DFT results

Task: estimate the r2SCAN+SOC result for A15 AuV3 (Pm-3n) ((110) plane strained biaxially by -0.8%).
Answer: calculated E_g 0.00 eV
When unstrained AuV3 (A15, Pm-3n) is measured, the band gap is 0 eV (a metal, no gap).

Q: What does HISS give for V3C2N (Immm) ((001) plane strained biaxially by +1%)?
A: The calculated E_g is 0.00 eV.

Q: What does vdW-DF-cx give for FeMnNb4Ta4 (Cmmm) (ε_[010] = +2.4%, uniaxial)?
A: The calculated E_g is 0.00 eV.

Q: What does TASK give for Bi2ZnMg2 (P3m1)?
A: The calculated E_g is 0.48 eV.

Q: What does DD-r2SCANH give for CNH6F (R3m) (biaxially strained by +1.5% in the (0001) plane, cell otherwise fixed)?
A: The calculated E_g is 11.35 eV.

Task: estimate the DFT-LDA result for Al2TlMn (I4/mmm) (remark: not the ground state).
Answer: calculated E_g 0.00 eV

Q: What does r2SCAN+rVV10 give for SnPdLuLi (F-43m)?
A: The calculated E_g is 0.40 eV.

Task: estimate the r2SCAN meta-GGA result for AlCd4 (Immm).
Answer: calculated E_g 0.00 eV

Task: estimate the HSE06 hybrid DFT result for Nb2CSi (Imm2).
Answer: calculated E_g 0.00 eV

Q: What does GW (G₀W₀@HSE06) give for Li2BiSbSe4 (P2/m)?
A: The calculated E_g is 1.48 eV.

Q: What does sX-LDA give for Ag2CdSiSe2S2 (Pc)?
A: The calculated E_g is 1.57 eV.

Task: estimate the HSE06 hybrid DFT result for C15 Ni2Hf.
Answer: calculated E_g 0.00 eV

Q: What does HSE06 hybrid DFT give for Pb2Si3 (C2/m) (on the lattice of Sn2Si3)?
A: The calculated E_g is 0.00 eV.

Task: estimate the HSE06 hybrid DFT result for GaLiCs2Cl6 (Fm-3m) (at a pressure of 1 GPa).
Answer: calculated E_g 4.08 eV

Task: estimate the HSEsol result for IrV (Pm-3m).
Answer: calculated E_g 0.00 eV

Q: What does HISS+SOC give for Rb2Li2Cd2Se3S (C2)?
A: The calculated E_g is 2.89 eV.

Q: What does HSE06 hybrid DFT give for Fe2BaSb2 (I4/mmm) (remark: not the ground state)?
A: The calculated E_g is 0.00 eV.

Task: estimate the LC-ωPBE result for CaMnSi2O6 (R-3).
Answer: calculated E_g 8.87 eV

Task: estimate the rVV10 result for Sn3S2Se4 (P3m1).
Answer: calculated E_g 0.39 eV

Task: estimate the optB88-vdW result for CrTaC (P3m1).
Answer: calculated E_g 0.00 eV

Q: What does DSH give for La2Te2S (R-3m)?
A: The calculated E_g is 1.84 eV.

Q: What does DFT (PBEsol) give for Au2AgMnS4 (I-42m)?
A: The calculated E_g is 0.00 eV.

Q: What does r2SCAN meta-GGA give for ZnAu3 (P6_3/mmc)?
A: The calculated E_g is 0.00 eV.

Task: estimate the DFT (PBEsol) result for Ca2Ga3 (Immm) (on the lattice of Ca2Al3).
Answer: calculated E_g 0.00 eV